First-principles data

Au$_{2}$Lu [I4/mmm]; r2SCAN + Boltzmann transport with electron-phonon scattering (remark: this method missed its lab check); ρ$_{a}$(295 K), phonon-limited: 8.76 μΩ·cm; ρ$_{ph}$ along the c axis at 295 K: 7.07 μΩ·cm; phonon-limited electrical resistivity at 295 K from the direction-averaged conductivity: 8.11 μΩ·cm; electron mean free path at 295 K, ρλ/ρ$_{ph}$: 19.0 nm
Li [Fm-3m]; PBEsol + Boltzmann transport with electron-phonon scattering; phonon contribution to the electrical resistivity at 295 K: 9.72 μΩ·cm; electron mean free path at 295 K, ρλ/ρ$_{ph}$: 9.69 nm
Pd$_{2}$Si [P-62m]; RPBE + Boltzmann transport (remark: the same calculation in r2SCAN missed its lab check; the phonons aren't converged); ρ$_{a}$(295 K), phonon-limited: 27.1 μΩ·cm; ρ$_{ph}$ along the c axis at 295 K: 19.9 μΩ·cm; average electrical resistivity over crystal directions at 295 K, phonon scattering only: 24.2 μΩ·cm
AuIn$_{2}$ [Fm-3m]; RPBE + Boltzmann transport with electron-phonon scattering (remark: the same calculation in r2SCAN missed its lab check); phonon contribution to the electrical resistivity at 295 K: 9.77 μΩ·cm; electron mean free path at 295 K, ρλ/ρ$_{ph}$: 12.4 nm